{"formula": "InN", "sg": "F-43m", "case": "temperature: 300", "lab value": "InN (wurtzite, P63mc): thermal conductivity = 1 W/(cm K) (300 K)", "xc": "Boltzmann equation in PET-MAD, on a structure that the potential relaxed and DFT didn't", "Tr(κ_L)/3 at 300 K (BTE, ML interatomic potential) [W/m·K]": 112.20, "MLIP-BTE lattice thermal conductivity κ_L in the best-conducting direction at 300 K [W/m·K]": 112.20, "lattice contribution to the thermal conductivity at 300 K, minimized over direction (Boltzmann equation, ML interatomic potential) [W/m·K]": 112.20, "ratio of maximum to minimum directional lattice thermal conductivity at 300 K from the Boltzmann transport equation with a machine learning interatomic potential": 1.00, "average lattice thermal conductivity without isotope scattering at 300 K from the Boltzmann transport equation with a machine-learned interatomic potential [W/m·K]": 113.27, "avg. phonon linewidth/frequency (300 K, BTE, ML potential) [%]": 0.23}
{"formula": "2H-silicon carbide", "sg": "P6_3mc", "lab value": "SiC (β (3C), F-43m): bulk modulus = 225 GPa (298 K, from elastic constants)", "xc": "r2SCAN+rVV10", "bulk modulus B [GPa]": 230}
{"formula": "Tl2CuCdScTe4", "sg": "C2/m", "xc": "HSE06", "computed min. direct gap [eV]": 1.60}
{"formula": "NaBr2Cl", "sg": "Pnma", "case": "(111) surface", "xc": "r2SCAN+rVV10", "surface energy σ [J/m2]": 0.2}
{"formula": "HgAl2SiSb4", "sg": "I-42m", "xc": "r2SCAN", "bulk modulus B [GPa]": 54}
{"formula": "CaMnSiS4", "sg": "Ama2", "xc": "r2SCAN", "bulk modulus B [GPa]": 43}
{"formula": "sodium gallium antimonide (NaGaSb4)", "sg": "F222", "xc": "r2SCAN+rVV10", "formation energy per atom [eV per atom]": -0.2}
{"formula": "BeSi6C6", "sg": "C2/m", "case": "without spin polarization", "xc": "HSE06", "computed E_gap [eV]": 1.0}
{"formula": "WSiTe", "sg": "P4/nmm", "xc": "r2SCAN+D4", "bulk modulus B [GPa]": 67}
{"formula": "Li2Si(CN2)3", "sg": "R-3c", "xc": "r2SCANh", "remark": "without LO-TO splitting", "top zone-centre optical mode [cm-1]": 2346}
{"formula": "sodium erbium fluoride", "sg": "P3", "case": "temperature: 300", "xc": "r2SCAN", "κ_L along the highest-κ direction at 300 K (r2SCAN, BTE) [W/m·K]": 2.61, "lattice contribution to the thermal conductivity at 300 K (directional average, single isotope per element, r2SCAN + BTE) [W/m·K]": 2.20, "τ_4ph⁻¹/τ_tot⁻¹ for heat-carrying modes (r2SCAN-BTE, T = 300 K) [%]": 6.0, "phonon mean free path at 50% cumulative lattice thermal conductivity at 300 K (BTE, r2SCAN) [nm]": 23.9, "lattice thermal conductivity κ_a at 300 K from r2SCAN BTE calculations [W/m·K]": 2.00, "phonon thermal conductivity along b at 300 K from r²SCAN Boltzmann transport calculations [W/m·K]": 2.00}
{"formula": "scandium gallium zirconium oxide (Sc3GaZr3O12)", "sg": "R3", "case": "(21-31) surface", "xc": "r2SCAN", "surface energy σ [J/m2]": 1.1}